* ZrWSe4 (Cm, #8): rVV10 formation energy per atom -0.73 eV atom⁻¹
* Si2Ge2N4SO (Cm), 2 + 2 superlattice: DFT-PBEsol formation energy per atom -0.91 eV atom⁻¹
* AuGaS2 (I-42d, #122): DFT-PBEsol calculated band-gap energy 0.00 eV
* Ba4Sr6PdPt (Pmmn, #59), 2 + 2 superlattice: DFT-PBEsol formation energy per atom -0.25 eV atom⁻¹
* Pb2Bi2S5, 2D form, two layers, turned 180°, S over a deeper S: r2SCAN+rVV10 E_vac − E_VBM 6.29 eV
* Pd6CuAuIn2 (P-1, #2), 2 + 2 superlattice: MACE-MPA-0 (machine-learned potential) formation energy per atom -0.35 eV atom⁻¹
* CoPtNi (P-6m2, #187): DFT-r2SCAN net magnetic moment μ 1.08 Bohr magnetons per atom
* LaRhPdSbAs (P4/nmm, #129): vdW-DF-C09 density of states within about 0.4 eV of the Fermi energy 0.454 states/eV per atom
* InGaSSe2, 2D form: sX-LDA calculated band-gap energy 1.07 eV
* Nb3Ta2Mo2 (R-3m, #166): HISS atomic volume 17.1 Å^3/atom
* Ti4Ga2GeC (P-6m2, #187), 2 + 2 superlattice: DFT-r2SCAN mass per unit volume 5.714 g/cm³, mean nearest-neighbor separation 2.510 Å, a-axis length 3.024 Å, c-axis lattice parameter 30.49 Å, average bond length from C to its 6 closest atoms 2.097 Å, average bond length from Ge to its 6 closest atoms 2.748 Å
* SnGeSi6 (I-4), 1 + 1 superlattice: DFT-HSE06 mass per unit volume 3.410 g/cm³, mean nearest-neighbor separation 2.387 Å, a-axis length 5.601 Å, c-axis lattice parameter 11.17 Å, average bond length from Ge to its 4 closest atoms 2.424 Å, average bond length from Sn to its 4 closest atoms 2.559 Å